| compound | space group | case | theory | remark | substitutional energy [eV] |
|---|---|---|---|---|---|
| CdHgBr2I2 | P-4m2 | S substituting for I, 1 in 8 | PBE+D3(BJ) | - | 1.96 |
| ytterbium bismuth antimonide YbBiSb | Amm2, orthorhombic | Si substituting for Sb (next to 4 Bi, 2 Sb and 6 Yb), site fraction 1/12 | SevenNet-0 (machine-learned potential) | - | 1.03 |
| rock-salt lead telluride | Fm-3m, cubic | Hg substituting for Pb, site fraction 1/16 | r2SCAN meta-GGA | doubtful | 1.30 |
| ordered Si0.5Sn0.5 | P3m1, trigonal | Ga substituting for Si (next to 1 Si and 3 Sn), site fraction 1/12 | DFT (PBEsol) | - | -0.13 |
| alpha-lithium nitride | - | Cd substituting for Li (6-fold site), site fraction 1/24 | DFT-LDA | doubtful: it includes the strain energy of another functional's geometry | 2.28 |
| Si5C | I-4m2, tetragonal | B substituting for C, site fraction 1/5 | LAK | doubtful: it includes the strain energy of another functional's geometry | -0.53 |
| ordered WSe1.75Te0.25 | P3m1, trigonal | Sb substituting for Se (site 2 of 7), site fraction 1/28 | PET-OMat-S+D3(BJ) (machine-learned potential) | - | 1.61 |
| beta-Sn3N4 | P63/m | C substituting for N (site 2 of 2), 1 in 16 | MACE-MPA-0 (machine-learned potential) | - | 1.98 |
| lithium iron phosphide LiFeP | P4/nmm, tetragonal | S substituting for P, site fraction 1/8 | DFT (PBEsol) | doubtful: it includes the strain energy of another functional's geometry | -0.33 |
| SrSi2 | P4132 | Pb substituting for Si, 1 in 16 | PET-OMAD-S (machine-learned potential) | - | 0.93 |
| alpha-TiNI | Pmmn | Cl substituting for I, 1 in 8 | PBE+D3(BJ) | - | -0.82 |
| PbTiS2Se2 | P3m1, trigonal | Nb substituting for Pb, site fraction 1/4 | DFT-LDA | doubtful: it includes the strain energy of another functional's geometry | -3.45 |
| Al2PAs | R3m | Cd substituting for Al (next to 3 As and 1 P), 1 in 14 | PET-MAD-S 1.6 (machine-learned potential) | - | 1.56 |
| tetragonal WSi2 | I4/mmm | Ge substituting for Si, 1 in 18 | DFT (PBEsol) | - | 0.76 |
| CaCuH3 | Pm-3m | Co substituting for Cu, 1 in 8 | DFT (PBEsol) | - | -0.86 |
| Ga3AsSb2 | Cm, monoclinic | In substituting for Ga (next to 2 As and 2 Sb), site fraction 1/15 | MS2 | doubtful: it includes the strain energy of another functional's geometry | 0.16 |
| zinc-blende gallium nitride | - | Sn substituting for Ga, site fraction 1/16 | DFT (PBEsol) | - | 2.84 |
| barium scandium tantalum oxide Ba2ScTaO6 | Amm2, orthorhombic | N substituting for O (next to 2 Ta), site fraction 1/18 | DFT (PBE) | - | 4.78 |
| titanium disilicide | C2/c, monoclinic | Al substituting for Si (12-fold site), site fraction 1/20 | DFT (PBEsol) | - | 0.25 |
| tungsten rhenium oxide WReO6 | Pmma, orthorhombic | F substituting for O (site 5 of 5), site fraction 1/24 | r2SCAN meta-GGA | doubtful: it includes the strain energy of another functional's geometry | -1.63 |
| lanthanum copper germanide LaCu2Ge2 | I4/mmm, tetragonal | Au substituting for Cu, site fraction 1/10 | PET-OMat-S (machine-learned potential) | - | -0.14 |
| Zr3Ge3N8 | R-3m | C substituting for N (next to 3 Ge and 1 Zr), 1 in 16 | DFT (PBEsol) | - | 3.48 |
| C15 HfNi2 | Fd-3m | Pt substituting for Ni, 1 in 16 | rSCAN | doubtful: it includes the strain energy of another functional's geometry | -0.95 |
| YAlN2 | R-3m | Zn substituting for Y, 1 in 7 | r2SCAN meta-GGA | - | 4.10 |
| Pt3SSe5 | Cm | P substituting for Se (site 5 of 5), 1 in 15 | rev-vdW-DF2 | - | 0.22 |
| ordered Hf0.5Zr0.5Br4 | P2, monoclinic | Te substituting for Br (site 2 of 4), site fraction 1/32 | PBE+D3(BJ) | - | 2.81 |
| 3C-SiC | F-43m | P substituting for C, 1 in 27 | DFT (PBEsol) | - | 2.01 |
| copper nickel sulfide CuNiS2 | P3m1, trigonal | Zn substituting for Ni (site 3 of 3), site fraction 1/9 | DFT (PBEsol) | - | -0.25 |
| potassium tetrachloropalladate | P4/mmm, tetragonal | Na substituting for K, site fraction 1/8 | DFT-LDA | doubtful: it includes the strain energy of another functional's geometry | 0.62 |
| potassium selenide | I4/mmm, tetragonal | P substituting for Se, +1.5% (001) epitaxial strain, dopant fraction 1/8 | r²SCAN+D3(BJ) | doubtful: it includes the strain energy of another functional's geometry | 3.39 |
| RuPt intermetallic | R-3m, rhombohedral | Pd substituting for Ru, in-plane biaxial strain of +1%, (0001) orientation (pseudocubic {111}), 1-in-16 substitution | PET-OMat-S (machine-learned potential) | - | -0.12 |
| ordered Si0.5Ge0.25Sn0.25 | R3m, rhombohedral | Mg substituting for Sn, site fraction 1/7 | r2SCAN meta-GGA | doubtful | 1.37 |